a-InGaZnO4 model prepared by cooling at 270 K/ps, 96 O atoms, non-defective cell, melt-quench realization 3 / r²SCAN (remark: not checked against measurements; a learned potential made the glass) / mean initial-state O 1s binding-energy shift (of the 3 bonded to 1 In and 2 Zn, relative to the mean of all): -1.06 eV